| crystal | space group | case | method | isotropic hyperfine interaction with the oxygen-17 nucleus [MHz] | ¹⁷O anisotropic hfi parameter (A∥ − a)/2 [MHz] | ¹⁷O CQ [MHz] | site spin magnetisation (Voronoi-cell integration) [electrons] |
|---|---|---|---|---|---|---|---|
| orthorhombic Si₂N₂O | Cmc2₁ | Mn on the Si site, charge 0, spin 3/2, about C1 symmetry, nucleus: O with 1 Si at 1.62 Å and 1 Mn at 1.77 Å, 1.77 Å from the atom with the most spin | DD-PBE0 on HSE06 geometries | -6.73 | -4.56 | -3.71 | 0.080 |